RPA@PBEsol//r2SCAN+rVV10 gives acetylacetone (enol) adsorbed on hydroxylated anatase TiO2(001), with 4.7 terminal OH per nm² (coverage 0.78 per nm², intact) (remark: not checked against measurements; the real surface's reconstruction is left out) an E_slab+ads − E_slab − E_ads,free of -0.87 eV. PBEsol ΔSCF on HSE06 geometries gives an In atom (bonded to 4 O at 2.06 to 2.12 Å; 2.5 Å from the defect's centre; 0.4 Å into the amorphous Al2O3 from the interface) at an O vacancy (charge +2; 2.0 Å into the amorphous Al2O3 from the interface) in a stack of a-Al2O3 on a-InGaZnO4 (remark: atoms' shifts narrowly missed their lab check; one small model of the interface; includes a wider rearrangement of the stack; the band offset between the layers probably has the wrong sign; not converged with the cell's size) a ΔE_B(In 3d) referenced to the average line position inside the a-InGaZnO4 layer without the defect of 0.67 eV and an initial-state contribution to the In 3d core-level shift relative to the mean line position inside defect-free amorphous InGaZnO4 of 0.51 eV.